{"formula": "wurtzite ZnO", "sg": "P63mc", "case": "Mg on Zn's site, charge 0, C3v symmetry", "xc": "HSE06 at r2SCAN's lattice", "mean distance from Mg to 4 O neighbours (for the defect's Mg) [Å]": 1.957}